DFT results

amorphous SiBCN with 8% H (modelled as Si28B24N54C8H10), reaction B-C + HF → B-F + H-C of one molecule with one B-C bond, at one 1.61 Å bond picked as typical, with the attacked B bonded to 2 N and 1 C, and the leaving C to 1 B and 3 Si at angles of 102°, 110° and 132° to the bond, at the transition state
functional: r2SCAN+rVV10
remark: the glass is a bond-switching model
net Bader charge of the boron atom under attack: 2.19 e
partial charge (Bader) on the leaving C: -2.51 e
Bader effective charge of the F atom originating from the molecule: -0.74 e
QTAIM charge of the transferred H atom: 0.42 e

sp²-bonded a-BN, reaction B-N + H2 → B-H + H-N of one molecule with one B-N bond, product, from one representative scissile bond (1.44 Å) with the attacked B centre bound to 3 N and the leaving-group N bound to 3 B at 110° and 119° to the scissile bond
functional: r2SCAN+rVV10
remark: the glass is a bond-switching model
net Bader charge of the boron atom under attack: 2.11 e
partial charge (Bader) on the leaving N: -1.92 e
partial charge (Bader) on the attacking H of the molecule: -0.64 e
QTAIM charge of the transferred H atom: 0.42 e

B- and P-doped silica glass with B:P:Si = 3:2:14 (simulated as Si28B6P4O75), reaction B-O + H2O → B-OH + H-O of one molecule with one B-O bond, at one 1.37 Å bond picked for a low transition state, with the attacked B bonded to 3 O, and the leaving O to 1 B and 1 Si at an angle of 123° to the bond, before the molecule comes
functional: r2SCAN+rVV10
remark: the glass is a bond-switching model
net Bader charge of the boron atom under attack: 2.44 e
partial charge (Bader) on the leaving O: -1.62 e